crystal & theory & work of separation [J/m²] & work of adhesion (at most twice the metal's surface energy) [J/m²] & contact angle [degrees] & spacing [Å] \\
\hline
Sn(100) on Al-ended V2AlC(0001) (211 MAX structure) & r2SCAN+rVV10 & 1.73 & 1.19 & 0 & 2.56 \\